compound; case; method; remark; ⁶⁹Ga quadrupole coupling constant [MHz]; atomic spin population (Voronoi partitioning) [electrons]
alpha-GaN; iron–arsenic complex (Fe_{Ga}–As_{N}), charge +2, spin 5/2, about Cs symmetry, nucleus: Ga with 3 N at 1.89 to 1.90 Å and 1 As at 2.42 Å, 4.0 Å from the atom with the most spin, mean of 2 alike; PBEsol on HSE06 geometries; "a state with opposed spins is lower; not HSE06's ground state; not a gapped ground state in this method"; 41.2; 0.034
β-Ga₂O₃; titanium–silicon complex (Ti_{Ga}–Si_{Ga}), charge +1, spin 1/2, on the Ga site with 4 O at a mean 1.84 Å and the Ga site with 6 O at a mean 2.00 Å, about Cs symmetry, nucleus: Ga with 4 O at 1.82 to 1.86 Å, 3.3 Å from the atom with the most spin, mean of 2 alike; DD-PBE0 on HSE06 geometries; -; 13.8; 0.003